Computed values

HSE06 run on rubidium samarium plutonium telluride Rb2SmPuTe4 [P2/m] (remark: 4f levels left out) finished: calculated E_gap = 1.9 eV
r²SCAN run on Dy4FNa5O16Si4 [I-4] finished: electron eff. mass (ab plane) = 0.50 m₀, c-axis electron effective mass = 0.54 m₀